Calculated properties

- (10-10)-oriented Al3 Pd4 Zr1 surface in R-3m, #166, 6.3-Å-thick slab: DFT (PBEsol) density of states within about 0.2 eV of the Fermi energy 0.567 states/eV per atom
- Fe, (0001) slab, thickness t ≈ 8 Å: AM05 work function Φ 5.0 eV
- Bi1 In1 Te2 in R-3m, #166: DFT (PBEsol) average volume per atom 32 Å³/atom
- Au2 Cu7 Ti1 in C2/m, #12: r2SCAN meta-GGA calculated band gap 0.0 eV
- NbW6Mo5 in Immm, neutral H interstitial, 24-atom cell: AM05 density of states within about 0.4 eV of the Fermi energy 0.494 states/eV per atom
- B3 Cs1 H8 in Cmcm, #63, neutral H-site vacancy (site 1 of 3), 72-atom simulation cell, with respect to the elemental phases: r2SCAN+rVV10 (remark: doubtful: it includes the strain energy of another functional's geometry) E_f 1.7 eV
- (100)-oriented Ba1 P4 Pd2 surface in I4/mmm, #139, 10.2-Å-thick slab: r2SCAN meta-GGA average nearest-neighbor distance ⟨d_NN⟩ 2.387 Å, vertical distance between the film's topmost and bottommost nuclei 10.06 Å, shortest interatomic distance 2.175 Å
- Cu4 Ru1 Y5, (110) slab, about 7 Å thick, with palladium in place of the outermost copper: DFT-LDA density of states within about 0.2 eV of the Fermi energy 0.696 states/eV per atom
- Ca1 Fe1 O1 Se1 in Pnma, #62, neutral Ca-site vacancy, 32-atom simulation cell, with respect to the elemental phases: r2SCAN meta-GGA E_f 4.4 eV
- TiFeCuAl in F-43m, (110) surface, 8.3 Å film: DFT (PBEsol) (remark: doubtful) work function Φ 4.4 eV
- Pd1 Pt1 Ti2 in C2/m, #12: mBEEF (remark: doubtful: it includes the strain energy of another functional's geometry) enthalpy of formation -0.9 eV atom⁻¹
- Hf5 N6 Ti1 in P-6m2, #187, substitutional Zr on the Ti site, substituted fraction x = 1/4: r2SCAN meta-GGA density of states within about 0.4 eV of the Fermi energy 0.239 states/eV per atom
- Mo1 Se6 Ta1 W1 in Cm, #8, freestanding sheet, 2-layer slab: r2SCAN-L density of states within about 0.2 eV of the Fermi energy 0.423 states/eV per atom
- Cd1 Mg5 S6, (010) slab, ~11 Å slab cut parallel to {110} of the cubic parent structure, with Se occupying the outermost S sites: DFT-LDA electron affinity χ 4.2 eV
- ZrPdSi in Pnma, Y substituting for Zr, 1 in 8: HSE06 hybrid DFT substitution energy E_sub 0.4 eV
- Al4 Ir2 Ni1 Ru1 in P4mm, #99, substitutional Pt on the Ir site (14-fold site), substituted fraction x = 1/8: HSE06 hybrid DFT substitution energy E_sub 0.4 eV